Co2ZrSi2 (100) (I4/mmm) (3.7 Å film) was studied in GGA-PBEsol, where its mean density of states in a window of roughly ±0.2 eV centred on E_F equals 0.922 states/eV per atom. Within GGA-PBE, ScAg2Al (Fm-3m) is found to have a mean density of states in a window of roughly ±0.2 eV centred on E_F of 0.380 states/eV per atom and a ⟨v_F⟩ of 5.969 10⁵ m/s. Within GGA-PBEsol, PdNiSi2 (Pmc21) is found to have a mean density of states in a window of roughly ±0.2 eV centred on E_F of 0.243 states/eV per atom. ordered Zr0.5Ti0.5Si (100) (Pmn21) (3.7 Å film) was studied in GGA-PBE, where its mean density of states in a window of roughly ±0.2 eV centred on E_F equals 0.735 states/eV per atom. Within GGA-PBEsol, B27 TiSi (100) (12.9 Å film) is found to have a mean density of states in a window of roughly ±0.2 eV centred on E_F of 0.531 states/eV per atom. Within revPBE+D3(BJ), the (100) surface of BaSi (Cmcm) (9.9 Å film) is found to have a mean density of states in a window of roughly ±0.2 eV centred on E_F of 0.724 states/eV per atom. Within PBE+D3(BJ), the (10-10) surface of SiC (P63/mmc) (7.5 Å film) is found to have a mean density of states in a window of roughly ±0.2 eV centred on E_F of 0.443 states/eV per atom. Within GGA-PBE, WGeSi (110) (Cmcm) (12.1 Å film) is found to have a mean density of states in a window of roughly ±0.2 eV centred on E_F of 0.407 states/eV per atom.